r2SCAN-D4//ωB97X-D3(BJ) predicts that the gas-phase reaction RhF<sub>6</sub> + CH<sub>3</sub>CH<sub>2</sub>OH → Rh(CH<sub>3</sub>CH<sub>2</sub>O)F<sub>5</sub> + HF (remark: the same calculation in ωB97M-V missed its lab check on activation energies; spin-contaminated) has a transition-state enthalpy at 298 K (relative to the separated reactants, doublet path, step 1 of 2) of -44.6 kJ/mol.

optB88-vdW//rev-vdW-DF2 predicts that Ir(CH<sub>2</sub>CHCH<sub>2</sub>)<sub>3</sub> adsorbed on Ir(111) with a precoverage of 3.7 NH nm⁻² (supercell area of 1.61 nm²) (remark: the same calculation in rev-vdW-DF2 missed its lab check on clean surfaces; the layer rearranges into a lower form than its reference; the search may have missed a lower arrangement of the layer; it binds differently on the clean surface) has a change in adsorption energy from the clean surface (positive if weaker) of 0.59 eV.

r2SCAN+rVV10 on r2SCAN geometries predicts that an Ir atom dissolved interstitially in amorphous Ta<sub>3</sub>N<sub>5</sub> (ensemble mean over amorphous models, lowest-energy site in each) (remark: not checked against measurements; a learned potential made the glass) has a transition level above valence band (+3/+1) of 0.98 eV.

RPBE on rescaled r2SCAN geometries gives carbon trapped by the iridium vacancy in IrO<sub>2</sub> (P4<sub>2</sub>/mnm) (C with 3 O neighbors, incl. vacancy formation, μ_C from diamond, μ_Ir from pure Ir) (remark: not checked against measurements) a solution energy (without zero-point energy) of 1.77 eV.

LAK on r2SCAN geometries gives an In atom (bonded to 7 O; to 6 O without the defect; 2.62 Å from the defect) at interstitial H (charge -1; as a hydroxyl; nearest metals Ga at 2.4 Å, In at 2.6 Å, Ga at 2.7 Å, Ga at 2.8 Å and Ga at 3.1 Å) in amorphous InGaO_x (In/Ga = 1/2) (remark: such values missed their lab check, which had only other elements; a learned potential made the glass; metals trap two of the electrons, and in HSE06 such forms are almost never as stable as charge +1; includes a lasting rearrangement of the glass) a quadrupole coupling C_Q of ¹¹⁵In of -119 MHz.

rev-vdW-DF2 predicts that acac* + HI* → Hacac* + I* over Cu(111) (Hacac: acetylacetone (enol), acac: acetylacetonate) (remark: not checked against measurements) has a reaction energy (each species adsorbed separately) of -1.69 eV.

DLPNO-CCSD(T)/CBS//B3LYP-D4 plus ωB97M-V/SMD solvation predicts that the aqueous cleavage of the Si-O bond of SiH2(SiH3)-OH (a cluster model of silicon) by F⁻ (explicit solvation by 3 further H2O, 1 mol dm⁻³ etchant, by an associative mechanism) (remark: this method missed its lab check; no saddle was found, so a constrained structure stands in for it; in ωB97M-V/SMD it lies below a neighboring minimum, so is no barrier from that side) has a Gibbs energy of the second transition state relative to the separated reactants (Si-O breaks and H transfer, 25 °C) of 83.8 kJ/mol.

r2SCAN+rVV10 predicts that Sc,Mo-codoped polar orthorhombic Hf<sub>0.5</sub>Zr<sub>0.5</sub>O<sub>2</sub> (Pca2₁) with 12.5% Sc and 6.25% Mo on the cation sites (zero external stress, single Hf<sub>13</sub>Zr<sub>13</sub>Sc<sub>4</sub>Mo<sub>2</sub>O<sub>64</sub> SQS cell, concerted ferroelectric switching by O migration across the cation layers via Pbcm) has a volume per cation site (at the transition state) of 32.43 Å³ and a theoretical band gap (at the transition state) of 1.54 eV.

r2SCAN with a full core hole predicts that the mean spectrum of 8 random O atoms in amorphous In-Ga-Zn oxide (In:Ga:Zn = 1:4:1) (defect-free, quenched sample 6, 1 eV broadening, energy scale calibrated to ZnO's measured peak) (remark: such values missed their lab check; a learned potential made the glass) has an onset of the O K-edge absorption (where the cross-section reaches 0.25 Mb) of 532.33 eV, a centroid of the O K-edge absorption (over 528 to 548 eV) of 538.68 eV and a peak energy of the O K-edge absorption (the only peak) of 534.7 eV.

r2SCAN on HSE06 geometries predicts that the Al-F pair (Al<sub>La</sub>–F<sub>O</sub>) in A-type La<sub>2</sub>O<sub>3</sub> (charge 0, spin 1/2, on the O site with 6 La at a mean 2.73 Å, about C1 symmetry, nucleus: La with 7 O at 2.33 to 2.74 Å, 3.86 Å from the atom with the most spin) (remark: the cell is far too small for this state; the isotropic part lacks core polarization) has an isotropic ¹³⁹La hyperfine coupling a of 20.5 MHz and an axial ¹³⁹La hyperfine coupling b (A∥ = a + 2b) of -0.36 MHz.

r2SCAN+rVV10 predicts that a loss peak (mostly the O-H stretch of OH bonded to Zr; the higher in wavenumber of 2 such) in the infrared difference spectrum (after less before, reacting groups only, field normal to the surface, 20 cm-1 line width) of the step Zr-O-H* + Hf(NMe2)4 → Zr-O-Hf(NMe2)3* + HNMe2 (earlier: ZrCl4 binds at O-H and loses Cl as HCl, then H2O replaces the grafted group's Cl with OH, releasing HCl (three times)) on hydroxylated (101) face of α-cristobalite SiO<sub>2</sub> with 4.9 OH nm⁻² present as single silanols (1.6 nm² surface cell) (remark: not checked against measurements; the product may have lower forms) has an infrared intensity lost (per cell, as that of one line of the same height) of 120 km/mol.

r2SCAN+rVV10 gives the Pt(111)/wz-Al<sub>0.67</sub>Sc<sub>0.33</sub>N(0001)/Pt(111) heterostructure under short-circuit conditions (8 cation planes thick, ordered alloy with zigzag chains of the rarer cation, fcc Pt strained to fit the film, abrupt single-domain model, polarized from bottom to top, with one added N atom in the layer of cation plane 5 from the bottom, one per 55 Å², neutral cell, planes counted from the interface that the polarization points away from) (remark: not checked against measurements) an out-of-plane polar cation-anion offset in cation plane 1 of 0.46 Å, an out-of-plane polar cation-anion offset in cation plane 2 of 0.54 Å, an out-of-plane polar cation-anion offset in cation plane 3 of 0.54 Å, an out-of-plane polar cation-anion offset in cation plane 4 of 0.55 Å, an out-of-plane polar cation-anion offset in cation plane 5 of 0.52 Å and an out-of-plane polar cation-anion offset in cation plane 6 of 0.47 Å.

r2SCAN with HSE06 band edges + a hydrogenic model with r2SCAN's band mass predicts that Cu in an interstitial position in Zn<sub>7</sub>MgSe<sub>8</sub> (F-43m) (atomically ordered alloy, growth limit most favourable to defect formation, copper chemical potential of 0 eV measured from the element) (remark: a lower state may be missing; not checked against measurements) has a formation energy with Fermi level at valence band top (charge 0) of 2.44 eV.

r²SCAN predicts that vacancy-mediated Ca diffusion in Al<sub>2</sub>Pt (Fm-3m) (Al-site substitutional–vacancy pair, vacancy also on the Al site) has a Bader charge of Ca (in the lowest state) of 1.40 e, a magnetic moment of Ca (in the lowest state) of 0 μB, a relaxation volume (in the lowest state) of 4.2 Å³, a shortest Ca-Pt distance (in the lowest state) of 2.65 Å and a shortest Ca-Al distance (in the lowest state) of 3.31 Å.

PBEsol on HSE06 geometries gives the Al-Ta pair (Al<sub>Zr</sub>–Ta<sub>Hf</sub>) in ZrHfO<sub>4</sub> (Pc) (polar orthorhombic phase, Hf and Zr in alternate (001) planes, charge +1, spin 1/2, about C1 symmetry, nucleus: Hf with 7 O at 2.01 to 2.32 Å, 2.32 Å from the atom with the most spin) (remark: a lower, rearranged state exists) a net spin on the atom (in its Voronoi cell) of -0.006 electrons.

RPBE on rescaled r2SCAN geometries gives interstitial H paired with Si substituting for Mo in Mo (Im-3m) (separated by 3.62 Å, 1 host atom adjacent to both, 4 Mo around H, 108-site supercell) (remark: not checked against measurements) a binding energy (positive if they attract) of 0.022 eV.

r2SCAN+rVV10//rev-vdW-DF2 predicts that the Ti(CH<sub>3</sub>)Cl<sub>3</sub>* → TiCl<sub>3</sub>* + CH<sub>3</sub>* step on Si-terminated C54 TiSi<sub>2</sub>(111) at an I pre-coverage of 5.9 nm⁻² (supercell area of 1.36 nm²) (remark: the same calculation in rev-vdW-DF2 missed its lab check on clean surfaces' barriers; the layer has a lower arrangement that the search missed; only an estimate, as no saddle converged; it binds differently on the clean surface) has an energy of the transition state less that on the clean surface, both relative to the gas of 0.95 eV.

r²SCAN predicts that a near-interface O interstitial at Al<sub>2</sub>O<sub>3</sub> on Al<sub>0.25</sub>Ga<sub>0.75</sub>N(0001) (3.8 Å into a-Al<sub>2</sub>O<sub>3</sub> from interface 1, Ga-face Al<sub>0.25</sub>Ga<sub>0.75</sub>N(0001)/a-Al<sub>2</sub>O<sub>3</sub>, bonded to 2 Al + 1 O for q = 0, to 3 Al for q = -2) (remark: one site in one model; a metastable level in HSE06; the same calculation in HSE06 missed its lab check) has a transition level above valence band of Al0.25Ga0.75N (0/-1) of 0.90 eV and a transition level above valence band of Al0.25Ga0.75N (-1/-2) of 0.97 eV.

RPBE//r2SCAN+rVV10 gives the etch step CF4(g) → CF3 (on 1 O and 1 Sr) + F (on 4 Sr and 1 Ti), with the surface's Ti-O, Sr-O and Sr-O parted (CF4 breaking its C-F bond) on clean SrO-terminated (001) surface of tetragonal SrTiO<sub>3</sub> (1.21 nm² supercell) (remark: not checked against measurements) an activation barrier (from the adsorbed state) of 1.79 eV, a transition-state energy (relative to the separated reactants) of 1.88 eV, a reverse barrier of 4.81 eV and an overall barrier (largest rise from any state to a later one) of 1.88 eV.

DD-RSH-CAM gives a Ni-on-Nb substitution in ferroelectric NbLiO<sub>3</sub> (R3c) a distance from the Ni atom to its nearest neighbour, O (charge -5) of 2.03 Å and a displacement of the Ni atom from the lattice site (charge -5) of 0.11 Å.

r2SCAN with semicore states predicts that a Ga atom (bonded to 4 O at 1.80 to 1.88 Å) in amorphous InGaO_x (In/Ga = 2/1) (defect-free, melt-quenched sample 3) (remark: such values missed their lab check; a learned potential made the glass) has a quadrupole coupling C_Q of ⁷¹Ga of 24.5 MHz.

ωB97M-V//ωB97X-D3(BJ) predicts that the gas-phase dissociative ionization e⁻ + PMe2(tBu) → PMe2 + tBu⁺ + 2 e⁻ (remark: not checked against measurements) has a thermochemical threshold energy at 0 K of 9.43 eV.

HSE gives F on O's site next to a vacancy of Zr in ZrSiO4 (I41/amd) (charge 0, spin 1/2, about C1 symmetry, nucleus: Zr with 8 O at 2.13 to 2.28 Å, 4.16 Å from the atom with the most spin) (remark: this charge is never the stable one) a quadrupole coupling eQVzz/h of ⁹¹Zr of -15.4 MHz, a field-gradient asymmetry η of 0.47 and a net spin on the atom (in its Voronoi cell) of 0.000 electrons.

r2SCAN with half a core hole predicts that an O atom (neighbours Ga at 1.89 Å (which has 5 O), Zn at 2.02 Å (4 O), Zn at 2.06 Å (4 O), In at 2.20 Å (6 O)) in a-InGaZnO (In:Ga:Zn = 2:1:3) (quenched, defect-free, sample ID 1, 1 eV broadening applied, energy calibrant: measured ZnO peak) (remark: such values missed their lab check; a learned potential made the glass) has an onset of the O K-edge absorption (where the cross-section reaches 0.25 Mb) of 532.03 eV, a centroid of the O K-edge absorption (over 528 to 548 eV) of 539.04 eV, a peak energy of the O K-edge absorption (1st of 2 peaks) of 535.1 eV and a peak energy of the O K-edge absorption (2nd of 2 peaks) of 539.7 eV.

GGA-PBEsol gives tetragonal Hf<sub>0.5</sub>Zr<sub>0.5</sub>O<sub>2</sub>:Ti (P42/nmc, Ti at 12.5% of cations) (in-plane lattice fixed to the polar phase's (001) plane at 0% biaxial strain, most stable orientation of this phase, one Hf<sub>14</sub>Zr<sub>14</sub>Ti<sub>4</sub>O<sub>64</sub> special quasirandom structure) (remark: the same calculation in r2SCAN+rVV10 missed its lab check; the tetragonal cell is distorted, and is tetragonal only on average) an energy relative to the polar Pca21 film of 24.7 meV per formula unit.

LC-ωPBE-D3(BJ)/SMD//B3LYP-D4 with no outer waters gives the aqueous conversion of [Fe(C2H4NO2)3] (distorted octahedral, sextet, ligand bound by 3 amine N and 3 carboxyl O) to [Fe(C2H4NO2)3] (octahedral, doublet, ligand bound by 3 amine N and 3 carboxyl O) (ligand, in any protonation state: glycinate) (remark: not checked against measurements) a standard Gibbs energy change at 25 °C of 7.7 kJ/mol.

rev-vdW-DF2 gives the reaction HI* → H* + I* on Al-terminated γ-TiAl(110) precovered with 7.3 I per nm² (supercell area of 1.37 nm²) (remark: this method missed its lab check on clean surfaces' barriers; the layer has a lower arrangement that the search missed; the surface itself rearranges; counts from the reactant's rearranged layer; the search may have missed a lower arrangement of the layer; may include a further rebuilding of the surface; the clean surface's value is doubtful) an energy of the transition state less that on the clean surface, both relative to the gas of 0.36 eV.

HISS predicts that an O vacancy with added NH near the interface of SiO2 on the polar faces of 4H-SiC (in a-SiO<sub>2</sub> 0.7 Å from interface 2, the C-face 4H-SiC(000-1)/a-SiO<sub>2</sub> interface) (remark: one site in one model; its rebonding leaves an atom further out short of a bond; not checked against measurements) has a binding energy (positive if bound) relative to a free NH radical (charge -1 before and after) of 4.69 eV.

r²SCAN predicts that an O atom (bonded to 2 In and 1 Zn; to 3 In and 1 Zn without the defect; 2.78 Å from the defect) at an O vacancy with one H 3.4 Å away (charge -1; as H on metal; the missing O was bonded to 3 In and 1 Zn; the metals nearest to the vacant site are Ga at 1.6 Å, In at 1.7 Å, In at 2.4 Å, Zn at 3.0 Å and In at 3.6 Å) in a-InGaZnO (In:Ga:Zn = 2:1:1) (remark: not checked against measurements; a learned potential made the glass; metals trap two of the electrons, and in HSE06 such forms are almost never as stable as charge +1; without the cell's charged background, about 0.2 eV higher per unit of positive charge; with the core hole its sign may differ) has an initial-state O 1s binding-energy shift (relative to its element's mean in the defect-free film) of -0.13 eV and an initial-state O 1s binding-energy shift (relative to the same atom without the defect) of -0.07 eV.

r2SCAN-D4/SMD//B3LYP-D4 gives the aqueous cleavage of the Si-N bond of Si(CH2SiH3)(OH)2-NHSiH3 (a cluster model of SiCN) by two HF (3 further explicit waters, etchant at 1 mol/L, its parts already together, associative path) (remark: this method missed its lab check; ωB97M-V's Si-N barriers are far below those from measured etch rates) a Gibbs energy barrier at 25 °C (largest rise from the reactants or any minimum reached first) of 38.4 kJ/mol and a log10 of the Eyring rate per bond in s⁻¹ (25 °C, 1 mol/L of preassociated etchant) of 6.1.

GGA-PBEsol predicts that Ta-site Co impurity at the edge dislocation (b = 1/2⟨111⟩) in Ta (Im-3m) (1/2⟨111⟩(110) slip system, dislocation line along ⟨112⟩, one defect every 8.0 Å along the dislocation) has a distance from Co to its nearest atom (in the bulk) of 2.77 Å and a Löwdin charge of Co (in the bulk) of 0.42 e.

optB86b-vdW on r2SCAN geometries predicts that Fe diffusing interstitially in TaN (P-6m2) (remark: not checked against measurements; a lower path may be missing) has a migration barrier (within the (001) plane) of 3.88 eV, a upper bound on the migration barrier (in all three dimensions) of 4.06 eV and a solution energy at the highest saddle (against bulk Fe) of 10.62 eV.